Computed values

Task: estimate the r²SCAN result for Au2CaGa2 (I4/mmm).
Answer: quadrupole coupling size (Au) 19.2 MHz and highest NQR line (Au) 9.61 MHz

Q: What does r2SCAN+SOC give for CrTi4Zn3 (P4/mmm)?
A: The magnetic anisotropy constant is -0.072 MJ/m³ and the magnetic anisotropy energy is -0.055 meV per magnetic atom.

Task: estimate the HSE06+SOC result for the junction between In0.3125Al0.6875N and Al0.25Ga0.75N, strained to ZnO (0001) (remark: this method failed a lab check: barrier for holes).
Answer: hole barrier from the first layer into the second -0.125 eV

Q: What does HSE06+SOC give for Cd3Zn2TeSe4 (Imm2)?
A: The undoped conductivity over relaxation time (a, 600 K) is 4.3e-05 ×10¹⁸ per Ω m s, the undoped conductivity over relaxation time (b, 600 K) is 2.7e-05 ×10¹⁸ per Ω m s and the undoped conductivity over relaxation time (c, 600 K) is 2.9e-05 ×10¹⁸ per Ω m s.

Q: What does r2SCAN with HSE06 band edges give for a Nb interstitial (Nb_{i}) in InNbO4 (P2/c)?
A: The transition level above valence band (+2/+1) is 3.58 eV, the transition level below conduction band (+2/+1) is 1.23 eV, the transition level above valence band (+1/0) is 4.06 eV, the transition level below conduction band (+1/0) is 0.74 eV, the transition level above valence band (0/-1) is 4.28 eV and the transition level below conduction band (0/-1) is 0.53 eV.

Q: What does r2SCAN+U+rVV10 shifted to the HSE06 gap give for Br6CrInRb2 (Fm-3m)?
A: The direct absorption at 589 nm is 40 per μm.

Task: estimate the r²SCAN result for the 193Ir Mössbauer parameters of IrSi3Y4 (Pmm2).
Answer: quadrupole splitting (Ir) -4.00 mm/s, field gradient Vzz (Ir) -24.9 ×10²¹ V/m² and field gradient's asymmetry (Ir) 0.50

Task: estimate the r²SCAN result for the 197Au Mössbauer parameters of AuLa2Pd3 (Fmmm).
Answer: quadrupole splitting (Au) 3.27 mm/s, field gradient Vzz (Au) 30.1 ×10²¹ V/m² and field gradient's asymmetry (Au) 0.40

Q: What does r2SCAN with HSE06 band edges give for a substitutional La impurity at the Ba site (La_{Ba}) in Ba2O5Y2 (C2/m) (at the chemical potential limit most favorable to the defect) (remark: further charges may be stable)?
A: The formation energy with Fermi level at valence band top (charge +1) is -3.22 eV and the formation energy with Fermi level at valence band top (charge 0) is 1.09 eV.

Q: What does r2SCAN+rVV10 give for the palladium(II) selenide (001)/barium molybdate (001) interface?
A: The work of separation is 0.47 J/m².

Q: What does r2SCAN+SOC give for Fe8NbTa3 (R3m)?
A: The orbital moments (spins along c, Nb) is -0.018 μB and the orbital moments (spins along a, Nb) is -0.032 μB.

Task: estimate the r2SCAN+SOC result for BiMnPt5 (P4/mmm).
Answer: magnetic anisotropy constant -0.23 MJ/m³ and magnetic anisotropy energy -0.18 meV per magnetic atom

Task: estimate the r²SCAN result for Ca2O4Ru (Cmce).
Answer: Curie temperature 198 K

Q: What does r2SCAN with HSE06 band edges give for a substitutional Mn impurity at the As site (Mn_{As}) in orthorhombic As2O5 (4a site (0.12, 0.03, 0.28), in equilibrium with the host's decomposition products)?
A: The formation energy with Fermi level at valence band top (charge +2) is 0.23 eV and the formation energy with Fermi level at valence band top (charge +1) is 0.84 eV.

Q: What does r2SCAN with HSE06 band edges give for a substitutional Gd impurity at the Rb site (Gd_{Rb}) in KTP-type O5PRbTi (4a position (0.12, 0.78, 0.25), optimal growth conditions for forming this defect) (remark: further charges may be stable)?
A: The formation energy with Fermi level at valence band top (charge +2) is -5.78 eV.

Q: What does r²SCAN give for the 193Ir Mössbauer parameters of Co3Ir2Nb3 (Pmmm)?
A: The quadrupole splitting (Ir) is 1.06 mm/s, the field gradient Vzz (Ir) is 6.25 ×10²¹ V/m² and the field gradient's asymmetry (Ir) is 0.80.

Q: What does r2SCAN+SOC give for Zn4In2O7 (P63/mmc) (remark: The undoped crystal's own electrons and holes change the coefficient by 10 μV/K or more up to 10¹⁸ per cm³ at 900 K, and the second set's often at heavier doping and lower temperature too. Those values hang on the gap, and on giving electrons and holes the same relaxation time. r2SCAN usually makes a gap too narrow)?
A: The undoped conductivity over relaxation time (600 K) is 0.00018 ×10¹⁸ per Ω m s and the undoped conductivity over relaxation time (900 K) is 0.012 ×10¹⁸ per Ω m s.

Q: What does r²SCAN give for TiNb5Sn2 (P-4m2)?
A: The Curie Weiss temperature is -32 K.

Task: estimate the r2SCAN+SOC result for BiCl6MnNa (P-31c).
Answer: magnetic anisotropy constant 0.0025 MJ/m³ and magnetic anisotropy energy 0.0037 meV per magnetic atom

Task: estimate the r2SCAN+U with HSE06's shift result for 65.7Al2O3-24.8La2O3-9.5SiO2 glass (mol%) (remark: a learned potential made the glass).
Answer: calculated Tauc gap 5.901 eV and refractive index at 633 nm 1.792

Task: estimate the r²SCAN result for the 197Au Mössbauer spectrum of YAuAl4Ge2 (R-3m).
Answer: quadrupole splitting (Au) 0.82 mm/s, field gradient Vzz (Au) 7.72 ×10²¹ V/m² and field gradient's asymmetry (Au) 0.00

Task: estimate the r2SCAN+rVV10 shifted to the HSE06 gap result for C11H11ClO3 (P2_1).
Answer: Abbe number 6.0

Q: What does r²SCAN give for Fe3RuSc2 (P6_3/mmc)?
A: The bulk modulus is 139 GPa.

Q: What does r2SCAN+rVV10 give for the 193Ir Mössbauer parameters of Br2Cs2F4Ir (I4/mmm)?
A: The quadrupole splitting (Ir) is -6.57 mm/s, the field gradient Vzz (Ir) is -42.6 ×10²¹ V/m² and the field gradient's asymmetry (Ir) is 0.00.

Task: estimate the HSE06+SOC result for CuIn3P2Te2 (P-4m2).
Answer: undoped conductivity over relaxation time (a, 300 K) 1.8e-06 ×10¹⁸ per Ω m s and undoped conductivity over relaxation time (c, 300 K) 1.5e-06 ×10¹⁸ per Ω m s

Task: estimate the r²SCAN result for Mg7Rh2Sn2 (Immm).
Answer: bulk over shear modulus 2.72

Task: estimate the HSE result for F on Te's site in SbSiTe3 (R-3).
Answer: transition level above valence band (+1/0) 0.64 eV and transition level below conduction band (+1/0) 0.29 eV

Q: What does r2SCAN+rVV10 give for the interface between calcium(001) and ζ-Fe2N-type dimolybdenum carbide (101)?
A: The work of separation is 2.19 J/m², the work of adhesion (at most twice the metal's surface energy) is 1.10 J/m² and the contact angle is 0 degrees.

Q: What does r2SCAN with HSE06's shift give for amorphous Ge6Te60Se34?
A: The calculated Tauc gap is 0.823 eV and the refractive index at 1550 nm is 3.812.

Task: estimate the r2SCAN+rVV10 result for the interface between titanium(0001) and anti-CdI2-type diniobium carbide (0001) (remark: this method failed its lab check).
Answer: contact angle 0 degrees

Q: What does r²SCAN give for AgCo6Y12 (Im-3)?
A: The field gradient's asymmetry (Y) is 0.30.

Q: What does r²SCAN give for the 193Ir Mössbauer spectrum of IrPd2Sn4 (R-3m)?
A: The quadrupole splitting (Ir) is -2.91 mm/s, the field gradient Vzz (Ir) is -18.9 ×10²¹ V/m² and the field gradient's asymmetry (Ir) is 0.00.